NiPd (space group R-3m, #166) by r²SCAN => ε′(633 nm) -16, dielectric loss factor ε″ at 633 nm wavelength 23